We ran r²SCAN+rVV10 on the francium bismuth cadmium chloride FrBiCdCl₆ (#149) and found that its m_e* is 1.50 mₑ.

We ran r2SCAN on elpasolite Rb₂NaAlF₆ and found that its m_e* is 0.50 mₑ.